| Crystal | Space group | Theory | Result |
|---|---|---|---|
| TiTaP2 | No. 164 | DFT (r2SCAN) | ε″ (interband, 3 eV) 16; ε″ (interband, 5 eV) 8.9 |
| MgIn8Ga2 | No. 65 | DFT (r2SCAN) | ε″ (interband, 0.5 eV) 212; ε″ (interband, 0.75 eV) 134; ε″ (interband, 1 eV) 78; ε″ (interband, 1.25 eV) 52; ε″ (interband, 1.5 eV) 33; ε″ (interband, 2 eV) 16 |